DFT (PBEsol) run on La2SbO2 (101) surface (I4/mmm), slab thickness = 3.8 Å (remark: doubtful: the cells may differ in a second way, such as a distortion that only some of them made, so their differences needn't come from the stated change) finished: surface formation energy = 0.8 J/m^2
DFT (PBEsol) run on SbAlTe3 (100) surface (P-1), slab thickness = 8.1 Å finished: conduction band minimum below the vacuum level = 4.2 eV
DFT (r2SCAN) run on magnesium silicide (010) surface (Pnma), slab thickness = 6.3 Å finished: surface formation energy = 1.0 J/m^2
r2SCAN+SOC run on Y2Zn6Ge3 (P31m) finished: mean density of states in a window of roughly ±0.4 eV centred on E_F = 0.159 states/eV per atom
DFT (r2SCAN) run on Cd8Se3Te5 (P3m1) finished: unit cell dimension a = 4.527 Å, cell parameter along the c axis = 29.59 Å
rVV10 run on zirconium molybdate (C2/m), Hf_Zr, 1 out of 4 (remark: doubtful: the cells may differ in a second way, such as a distortion that only some of them made, so their differences needn't come from the stated change) finished: calculated largest spacing between adjacent energy levels near the Fermi level = 3.104 eV, calculated energy of the lowest unoccupied state relative to the highest occupied state = 3.104 eV
DFT (r2SCAN) run on Ti2TaSi6 (C222) finished: mean density of states in a window of roughly ±0.4 eV centred on E_F = 0.287 states/eV per atom, Voigt–Reuss–Hill shear modulus = 145.1 GPa, Young's modulus (Voigt–Reuss–Hill average) = 337.4 GPa, Poisson's ratio ν_H in the Hill approximation = 0.163, polycrystalline longitudinal sound velocity = 7.866 km s⁻¹, polycrystalline shear wave velocity = 4.994 km s⁻¹
SCAN run on PbCd3Se2Te2 (010) surface (Amm2), slab thickness = 15.1 Å finished: E_vac − E_VBM = 5.4 eV
MS0 run on IrGe (Pnma), (110) surface, 9.0 Å film (remark: doubtful: it includes the strain energy of another functional's geometry) finished: surface formation energy = 2.0 J/m^2
DFT (PBEsol) run on SrIrZn2 (R-3m) finished: lowest optical phonon frequency at Γ (imaginary shown as negative) = 54.91 1/cm
HISS+SOC run on RhTeBr (C2/m), freestanding sheet, 1 ML finished: E_vac − E_VBM = 6.6 eV
DFT (r2SCAN) run on Ru4IrRhCo8 (Pm) finished: mean density of states in a window of roughly ±0.4 eV centred on E_F = 1.036 states/eV per atom, spin polarization ratio near the Fermi energy = -28.97 %, largest single-site spin moment (m_max) = 1.968 μ_B